Computed values

Calculations on a C atom (bonded to 3 H and C; one of 3 alike) of intact adsorbed tBuCOOH on dried a-SiO2 slab with a free OH coverage of 1.4 nm⁻² and strained Si exposed at the surface (at a coverage of 0.69/nm²) with r2SCAN ΔSCF on r2SCAN+rVV10 geometries (remark: not checked against measurements; one small patch, and a learned potential made the glass; the surface is metastable, as it has a lower form; at best metastable, as a reacted form is lower) yield a core-level C 1s binding-energy shift (relative to C bonded to 3 H and C in gaseous tBuCOOH, a mean over 3 such atoms) of 0.60 eV, an initial-state part of the C 1s shift (relative to C bonded to 3 H and C in gaseous tBuCOOH, a mean over 3 such atoms) of 1.11 eV and a final-state (screening) part of the C 1s shift (relative to C bonded to 3 H and C in gaseous tBuCOOH, a mean over 3 such atoms) of -0.51 eV. With PBEsol ΔSCF on r2SCAN+rVV10 geometries, we obtain for a C atom (in C9H17HfN2; bonded to 3 H and N; 2.5 Å above the adsorbate-free surface's top heavy atom; one of 2 alike) of reacted HfCp(NMe2)3 (split into C9H17HfN2 (on Al and N) and C2H6N (on Al)) on bare AlN (10-10) substrate (at a coverage of 0.59/nm²) (remark: not checked against measurements; other products may be lower) a C 1s CLS (reference: C bonded to 3 H and 1 N in CpHf(NMe2)3 gas) of -0.10 eV. With HSE06 ΔSCF on r2SCAN geometries, we obtain for the (C_Al–Si_Al) defect complex in alpha-aluminium oxide (charge 0, atom: C with 3 O at 1.50 Å and 1 Al at 2.10 Å, part of the defect) (remark: such values missed their lab check) a C 1s core-level binding energy shift relative to substitutional C on the Al site in charge state +1 of -4.57 eV. With r2SCAN ΔSCF on r2SCAN+rVV10 geometries, we obtain for a C atom (bonded to 3 H and N; C-N 1.45 Å; one of 9 alike) of intact adsorbed Ta(NMe2)5 on hydroxylated m-ZrO2(-111) at a bridging OH coverage of 4.5 nm⁻² (at a coverage of 0.75/nm²) (remark: not checked against measurements; at best metastable, as a reacted form is lower; a bond of the surface opens) a C 1s BE shift, ref. C bonded to 3 H and N in gaseous Ta(NMe2)5 of -1.09 eV, an initial-state part of the C 1s shift (relative to C bonded to 3 H and N in gaseous Ta(NMe2)5) of -0.20 eV and a final-state (screening) part of the C 1s shift (relative to C bonded to 3 H and N in gaseous Ta(NMe2)5) of -0.89 eV. Calculations on a C atom (in C3H7O; bonded to 3 H and C; C-C 1.51 Å) of reacted iPrOH (split into C3H7O (on Si) and H (on N)) on bare β-Si3N4(0001) (coverage 0.67 per nm²) with r2SCAN ΔSCF on r2SCAN+rVV10 geometries (remark: not checked against measurements; the surface is metastable, as it has a lower form; other products may be lower) yield a C 1s core-level shift (CLS) relative to C bonded to 3 H and C in gas-phase iPrOH, averaged over 2 such atoms of -1.19 eV, an initial-state part of the C 1s shift (relative to C bonded to 3 H and C in gaseous iPrOH, a mean over 2 such atoms) of -0.02 eV and a final-state (screening) part of the C 1s shift (relative to C bonded to 3 H and C in gaseous iPrOH, a mean over 2 such atoms) of -1.17 eV. With PBEsol ΔSCF on r2SCAN+rVV10 geometries, we obtain for a C atom (bonded to 3 F and C; one of 2 alike) of intact adsorbed hexafluoroacetylacetone (enol) on HfO2(001) (monoclinic, aminated, 3.8 bridging NH2 + 3.8 bridging OH per nm²) (at a coverage of 0.95/nm²) (remark: not checked against measurements; the surface is metastable, as it has a lower form; at best metastable, as a reacted form is lower; a bond of the surface opens) a C 1s core-level shift relative to C bonded to 3 F and C in gas-phase Hhfac, averaged over 2 such atoms of -2.53 eV. With r2SCAN ΔSCF on r2SCAN+rVV10 geometries, we obtain for a C atom (bonded to 2 H, N and C; one of 4 alike) of intact adsorbed Hf(NEtMe)4 on clean (111) surface of copper (at a coverage of 0.67/nm²) (remark: not checked against measurements) a core-level C 1s binding-energy shift (relative to C bonded to 2 H, N and C in gaseous Hf(NEtMe)4, after adding the adsorbate-free surface's work function) of -0.39 eV, an initial-state part of the C 1s shift (relative to C bonded to 2 H, N and C in gaseous Hf(NEtMe)4, after adding the adsorbate-free surface's work function) of 1.44 eV and a final-state (screening) part of the C 1s shift (relative to C bonded to 2 H, N and C in gaseous Hf(NEtMe)4, after adding the adsorbate-free surface's work function) of -1.83 eV.